Simulation summary

compound; space group; case; functional; result
TiNi3Zn2; P-3m1; -; DFT-HSE06; calculated band gap 0.0 eV
ZrPtGa2; Pnma; neutral Ga vacancy (next to 3 Ga, 2 Pt and 4 Zr), 32-atom cell; DFT-PBEsol; average DOS within approximately ±0.4 eV of the Fermi level 0.369 states/eV per atom
Y2Ta2C3 (001); C2/m; 10.9 Å thick film; DFT-PBEsol; surface energy σ 2.0 J/m2
Ta2Nb3Au; Cmmm; -; DFT-PBEsol; "average DOS within approximately ±0.4 eV of the Fermi level 0.958 states/eV per atom; excess enthalpy over a mechanical mixture of Cmmm Nb5Au and Cmmm Ta5Au 9.143 meV/atom"